Calculated properties

* Sc7In (Fm-3m): r2SCAN-L (remark: doubtful: the average over energy may be far from the value at the Fermi level itself, and can even change the other way) electronic DOS in a window of about ±0.4 eV centered on the Fermi energy 1.539 states/eV per atom